Computed values

| Compound | Case | Functional | Nearest Ru neighbor distance of the F solute [Å] | Bader charge of the F solute [e] | Fluorine solute atomic volume from Voronoi analysis [Å³] |
|---|---|---|---|---|---|
| F solute at the (11-23)[1-100] symmetrical tilt grain boundary in hcp Ru | site of lowest segregation energy, one solute atom per 0.83 nm² | DFT (r2SCAN) | 2.17 | -0.71 | 14.8 |